First-principles data

Formula  Symmetry  Case  Theory  Remark  Result
Lu5Y3O12  I212121  -  r2SCAN  -  rms displacement along one axis at 0 K (Lu) 0.028 Å; rms displacement along one axis at 0 K (Y) 0.034 Å; rms displacement along one axis at 0 K (O) 0.053 Å
Ag3 Se2 Ta1 Te2  Cmm2  -  r2SCAN+rVV10  -  rms displacement along one axis at 298 K (Ag) 0.175 Å; rms displacement along one axis at 298 K (Ta) 0.113 Å; rms displacement along one axis at 298 K (Te) 0.147 Å; rms displacement along one axis at 298 K (Se) 0.145 Å
Sr5CaAl2O8F2  Fmm2  holes  r2SCAN + spin-orbit coupling  -  Seebeck coefficient at 600 K (doping 1e+18 per cm³) 756 μV/K; Seebeck coefficient at 600 K (doping 1e+19 per cm³) 557 μV/K; Seebeck coefficient at 600 K (doping 1e+20 per cm³) 360 μV/K; Seebeck coefficient at 600 K (doping 1e+21 per cm³) 166 μV/K
Ca1 Ge3 S4  Cmcm  free carriers (electrons)  HSE06 + spin-orbit coupling  -  highest power factor over relaxation time (with a coefficient of at least 100 microvolt per K, 300 K) 5.3 ×10¹⁰ W/(m K² s)
Ag1 Ca1 F6 La1  P3  valence-band holes  r2SCAN + spin-orbit coupling  The holes are so heavy that they may hop rather than move in bands, which the calculation assumes  Seebeck coefficient at 600 K (doping 1e+18 per cm³) 820 μV/K; Seebeck coefficient at 600 K (doping 1e+19 per cm³) 622 μV/K; Seebeck coefficient at 600 K (doping 1e+20 per cm³) 423 μV/K; Seebeck coefficient at 600 K (doping 1e+21 per cm³) 223 μV/K
ordered HfSe<sub>0.5</sub>S<sub>1.5</sub>  P-3m1  -  r2SCAN + spin-orbit coupling  The undoped crystal's own electrons and holes change the coefficient by 10 μV/K or more up to 10¹⁸ per cm³ at 900 K, and the second set's often at heavier doping and lower temperature too. Those values hang on the gap, and on giving electrons and holes the same relaxation time. r2SCAN usually makes a gap too narrow. HSE06 gives these bands a gap of 1.44 eV  undoped carriers of each sign (600 K) 5.4e+15 per cm³; undoped carriers of each sign (900 K) 3e+17 per cm³
B2 Ba1 O6 Zr1  R-3c  -  r2SCAN  -  strongest Raman line 368 cm-1; strongest Raman line percent of area 24; strongest Raman line efficiency 61 ×10⁻⁹ per cm per sr; total Raman efficiency 260 ×10⁻⁹ per cm per sr; mean electronic permittivity 3.28
Ca1 Cu2 O4  Pmna  -  r2SCAN  -  rms displacement along one axis at 0 K (Ca) 0.048 Å; rms displacement along one axis at 0 K (Cu) 0.039 Å; rms displacement along one axis at 0 K (O) 0.056 Å
Ag2 Ba1 Se2 Si1 Te2  C2  -  r2SCAN+rVV10  -  isochoric specific heat at 298 K 0.239 J/(g K)
O3 W1  Cmcm  valence-band holes  r2SCAN + spin-orbit coupling  -  Seebeck coefficient at 900 K (doping 1e+18 per cm³) 827 μV/K; Seebeck coefficient at 900 K (doping 1e+19 per cm³) 629 μV/K; Seebeck coefficient at 900 K (doping 1e+20 per cm³) 431 μV/K; Seebeck coefficient at 900 K (doping 1e+21 per cm³) 234 μV/K
cubic NiP<sub>2</sub>  Pa-3  free carriers (electrons)  HSE06 + spin-orbit coupling  -  highest power factor over relaxation time (300 K) 9.5 ×10¹⁰ W/(m K² s); highest power factor over relaxation time (600 K) 28 ×10¹⁰ W/(m K² s); highest power factor over relaxation time (900 K) 42 ×10¹⁰ W/(m K² s)
orthorhombic AgInSe<sub>2</sub>  -  free carriers (electrons)  HSE06 + spin-orbit coupling  -  highest power factor over relaxation time (300 K) 1.3 ×10¹⁰ W/(m K² s); highest power factor over relaxation time (600 K) 3.4 ×10¹⁰ W/(m K² s); highest power factor over relaxation time (900 K) 6.1 ×10¹⁰ W/(m K² s)